Calculated properties

HfZrPbSiO8 (I-4m2) by PBE (remark: doubtful: it includes the strain energy of another functional's geometry) => enthalpy of mixing ΔH_mix from the I-4m2 end members Zr2PbSiO8 and Hf2PbSiO8 -2.711 meV per atom